| formula | symmetry | functional | remark | total magnetic moment per atom [μB/atom] |
|---|---|---|---|---|
| trirutile NiTa2O6 | - | r2SCAN+U | - | 0.00 |
| Cu2Ni3S4 | C2, monoclinic | r2SCAN+rVV10 | the magnetic order is undecided | 0.00 |
| CrMn3Al2B4 | Pmm2, orthorhombic | PBEsol | - | 0.00 |
| Sr2Mo2O5 | Cmmm | r2SCAN | - | 0.00 |
| TiV3Ru8SnGe3 | Pm-3m, cubic | r2SCAN | - | 0.19 |
| Ti2Ru2Si | P-3m1, trigonal | r2SCAN | - | 0.00 |
| ScNbFe3Co | R3m, rhombohedral | revTPSS | the magnetic order is undecided | 0.00 |
| Cu5MoO4 | P2_1/c, monoclinic | r2SCAN | - | 0.00 |
| SrGa2As2O7 | R32 | r2SCAN | - | 0.00 |
| NdFeO3 | R-3c, rhombohedral | r2SCAN+U | 4f moments left out | 0.00 |
| Al2VSe4 | P-3m1 | r2SCAN+rVV10 | - | 0.00 |
| MnTi3N3 | P4/nmm, tetragonal | r2SCAN | the magnetic order is undecided | 0.00 |
| Ga7B3 | R-3 | r2SCAN | - | 0.00 |
| ZnSeF6 | P-31c, trigonal | r2SCAN+rVV10 | - | 0.00 |
| CuAs2 | P2_1/c, monoclinic | r2SCAN | - | 0.00 |
| ordered AlAs0.8P0.2 | P2_1, monoclinic | r2SCAN+rVV10 | - | 0.00 |